First-principles data

Within r²SCAN+U, K2MnO7P2 (P21/c, #14) is found to have an occupation n_2p per O atom of 5.1 and a mean energy of the filled oxygen 2p states measured from the valence band edge of -3.52 eV. quadruple perovskite Cr4LaMn3O12 was studied in r²SCAN+U, where its Cr quadrupolar asymmetry parameter ηQ equals 0.00, its Cr quadrupolar coupling constant CQ (absolute value) equals 0.454 MHz, its Cr NQR frequency ν_NQR (highest line) equals 0.227 MHz, its principal component of the electric field gradient at the oxygen site equals -5.53 ×10²¹ V/m², its O quadrupolar asymmetry parameter ηQ equals 0.08 and its O quadrupolar coupling constant CQ (absolute value) equals 3.42 MHz. Within r²SCAN, CeCu2O10RuSr2Y (I4mm, #107) is found to have a nearest-neighbour bond length d(Cu–O) of 1.92 Å, a nearest-neighbour bond length d(Ru–O) of 1.92 Å, a nearest-neighbour bond length d(Ce–O) of 2.27 Å, a nearest-neighbour bond length d(Y–O) of 2.33 Å and a nearest-neighbour bond length d(Sr–O) of 2.72 Å. Within r²SCAN, HfRh5Sc4 (P4/mmm, #123) is found to have a nearest-neighbour bond length d(Sc–Rh) of 2.76 Å and a nearest-neighbour bond length d(Hf–Rh) of 2.77 Å. Within r²SCAN, Zn2As2O7 (C2/c) is found to have a pressure coefficient of the band gap dE_g/dP of 25.4 meV/GPa, a theoretical hydrostatic deformation potential of the gap (dE_g/dlnV) of -2.06 eV, a theoretical direct band gap deformation potential ∂Eg,dir/∂ln V of -2.86 eV and an incompressibility K of 81.4 GPa. BGd3O3S3 (P-1, #2) was studied in HSE, where its theoretical electronic band gap equals 2.41 eV. C7H5N5 (P21/m, #11) was studied in r²SCAN with spin–orbit coupling, where its SOC-corrected r2SCAN band gap equals 3.57 eV. Within r²SCAN+U, UCmO4 (R-3m) is found to have a V/N of 13.5 Å^3/atom. CrRh2Ru (I4/mmm, #139) was studied in r²SCAN, where its formation energy equals -0.07 eV/atom. AuBi2Cs5 (R-3m, #166) was studied in r²SCAN+rVV10, where its nearest-neighbour bond length d(Au–Bi) equals 2.73 Å, its nearest-neighbour bond length d(Cs–Au) equals 3.82 Å, its nearest-neighbour bond length d(Cs–Bi) equals 3.83 Å and its Cs–Cs nearest-neighbor distance equals 4.03 Å. Within r²SCAN, Ni4RuPt3 (C2/m) is found to have an ωp of 5.12 eV, a Fermi-surface rms average of vF of 3.24 ×10⁵ m/s, a ρ0 × λ of 8.23 ×10⁻¹⁶ Ω m², a minimum plasma frequency of 4.88 eV, a largest principal value of ωp of 5.29 eV and a ρ0λ along the best axis of 7.69 ×10⁻¹⁶ Ω m². Ca5SnZn4 (P4/mmm, #123) was studied in r²SCAN, where its optical absorption per unit volume of a small spherical particle in water between 400 and 700 nm equals 31 μm²/μm³ and its optical absorption per unit volume of a small spherical particle in water between 700 and 1350 nm equals 6.5 μm²/μm³. InSnBi (F-43m) was studied in HSE, where its theoretical band gap with SOC equals 0.00 eV. PdHfSe2 (P21/c) was studied in r²SCAN+rVV10, where its effective hole mass for density of states calculations equals 0.83 m0, its valence band effective density of states Nv at 300 K equals 1.9e+19 cm^-3 and its splitting of the top two valence bands equals 0.27 eV. CuFeRh (I4mm, #107) was studied in r²SCAN, where its μ_0M_s equals 1.22 T and its spin polarization of the density of states at the Fermi level equals 78 %. Within r²SCAN, CuSTa5 (F-43m, #216) is found to have a reflectance at 450 nm of 50 %, a reflectance at 550 nm of 49 %, a reflectance at 633 nm of 53 % and a reflectance at 650 nm of 53 %.